Computed values

At the RPBE against the same mixture relaxed again level, NdOsTe$_{4}$Tm$_{4}$ (space group Cm) (compare: mixture) shows a RPBE formation energy with respect to the mixture of competing phases of 60 meV per atom.

According to RPBE against the same mixture relaxed again, AgF$_{4}$NO (space group P2$_{1}$/c) (compare: mixture) has a RPBE formation energy with respect to the mixture of competing phases of -40 meV per atom.

At the RPBE against the same mixture relaxed again level, Nb$_{5}$Si$_{3}$ (space group I4/mcm) (compare: mixture) shows a RPBE formation energy with respect to the mixture of competing phases of -57 meV per atom.

According to RPBE against the same mixture relaxed again, CaO$_{4}$SrTi (space group P4/nmm) (compare: mixture) has a RPBE formation energy with respect to the mixture of competing phases of 27 meV per atom.

At the RPBE against the same mixture relaxed again level, Ca$_{2}$SSi$_{3}$ (space group R-3m) (compare: mixture) shows a RPBE formation energy with respect to the mixture of competing phases of 25 meV per atom.

At the RPBE against the same mixture relaxed again level, B$_{2}$Co$_{2}$LaNi$_{6}$Y (space group P6/mmm) (compare: mixture) shows a RPBE formation energy with respect to the mixture of competing phases of 38 meV per atom.

According to RPBE against the same mixture relaxed again, BiCaCu (space group P6$_{3}$/mmc) (compare: mixture) has a RPBE formation energy with respect to the mixture of competing phases of 31 meV per atom.